Calculated properties

## Si at the Σ9 (111)/(-1-15)[1-10] asymmetric tilt grain boundary in fcc Cu, substituting for Cu 0.3 Å from the boundary plane, one solute atom per 1.00 nm²
r²SCAN results
remark: this method missed its lab check
segregation energy ΔE_seg from a bulk Cu substitutional site (negative if bound): -0.18 eV